Simulation summary

Task: estimate the r2SCAN result for monoclinic Ca3Mg2Cu4 (space group C2/m).
Answer: formation energy -0.08 eV per atom

Task: estimate the HSE06 result for triclinic C21H13ClO (space group P-1).
Answer: computed least direct gap 2.62 eV and computed band gap with spin-orbit coupling 2.62 eV

Task: estimate the r2SCAN result for Ru4Al3Si (space group R-3m).
Answer: interband ε2 (3 eV) 12 and interband ε2 (5 eV) 6.9

Q: What does r2SCAN give for orthorhombic Ca2Cu3Zn (space group Fmmm)?
A: The colour CIELAB (L*) is 84, the colour CIELAB (a*) is -1, the colour CIELAB (b*) is 6 and the colour CIELAB (C*) is 7.

Task: estimate the r2SCAN result for trigonal Fe2Co3Ge (space group P-3m1).
Answer: magnetic moment 1.82 μB per atom

Q: What does r2SCAN give for tetragonal La2Pt4GeP3 (space group P-4m2)?
A: The unscreened plasma energy of free electrons is 4.00 eV, the least unscreened plasma energy over polarisations is 2.99 eV, the lowest plasmon is 15.35 eV, the sunlight absorbed by an opaque piece is 49 %, the daylight through a 10 nm film is 30 % and the width of hyperbolic range is 0.00 eV.

Q: What does r2SCAN give for monoclinic Cu3In3Ta2S8 (space group C2)?
A: The field gradient Vzz (Ta) is -12.2 ×10²¹ V/m², the field gradient's asymmetry (Ta) is 0.41, the quadrupole coupling size (Ta) is 935 MHz and the highest NQR line (Ta) is 197 MHz.

Task: estimate the r2SCAN result for orthorhombic SrMgInAl2 (space group Imm2).
Answer: unscreened plasma energy of free electrons 4.19 eV, least unscreened plasma energy over polarisations 2.80 eV, lowest plasmon 11.82 eV, sunlight absorbed by an opaque piece 42 %, daylight through a 10 nm film 18 % and width of hyperbolic range 0.32 eV

Q: What does r2SCAN give for hexagonal Li2PtSi3 (space group P63/mmc)?
A: The resistivity times mean free path along worst axis is 217 ×10⁻¹⁶ Ω m².

Q: What does r2SCAN+rVV10 give for monoclinic AuSn4Se2S (space group P2/m)?
A: The permittivity at 633 nm (ε1) is -3.7 and the permittivity at 633 nm (ε2) is 23.

Task: estimate the r2SCAN+U result for tetragonal Ra2CoF6 (space group I4/mmm).
Answer: mean spins with what they induce (Co) 3 μB

Task: estimate the r2SCAN result for the 99Ru Mössbauer spectrum of Sc6RuRh (space group I4/mmm).
Answer: isomer shift against Ru metal (Ru) -0.06 mm/s, quadrupole coupling (Ru) 0.03 mm/s, field gradient Vzz (Ru) 0.34 ×10²¹ V/m² and field gradient's asymmetry (Ru) 0.00